Zr3Zn2 (P42/mnm): calculated and measured properties

Density: calculated: PBE 6.83 g/cm³; r2SCAN 6.85 g/cm³ | measured: 6.62 g/cm³ (single crystal, X-ray density); 6.6 g/cm³ (single crystal)